{"formula": "a-TiO2 with an OH site density of 4.1 sites/nm²", "case": "reaction [C4H9S]* + TiCl4 → Cl* + [C4H9S]TiCl3 at a full inhibitor layer of butanethiol (bound by BuSH + OH* → C4H9S* + H2O; 2.7 per nm²), 1.46 nm² cell", "xc": "r²SCAN+rVV10", "remark": "not checked against measurements; one patch of a glass that a learned potential made", "ΔE_r for non-interacting reactants going to non-interacting products [eV]": 0.27}
{"formula": "InGaZnO4 in a low-density amorphous state at 4.75 g/cm³", "case": "O atom (bonded to 1 In, 1 Ga and 1 Zn; 3.20 Å from the defect) at interstitial H (charge +1; as a hydroxyl; nearest metals Ga at 2.5 Å, Ga at 2.5 Å, Zn at 2.6 Å, In at 2.9 Å and In at 3.2 Å)", "xc": "HSE06 on r²SCAN geometries", "remark": "such values missed their lab check; a learned potential made the glass; the structure isn't a minimum in HSE06", "¹⁷O quadrupole coupling C_Q (eQV_zz/h) [MHz]": 4.77}
{"formula": "wurtzite AlN", "sg": "P63mc", "case": "interstitial C, net spin 0 μB at charge +2 and 1 μB at charge +1, in a metastable form at charge +2", "xc": "HISS", "remark": "the carrier changes its orbital on the way; one vibration describes it poorly; such barriers missed their lab check, and real ones can be far lower", "Marcus activation energy for hole capture by the defect in charge state +1 [eV]": 0.13}
{"formula": "the gas-phase dissociation GaFCl2 → GaFCl + Cl", "xc": "CCSD(T)//ωB97X-D3(BJ)", "remark": "not checked against measurements", "BDE(0 K) [eV]": 4.17}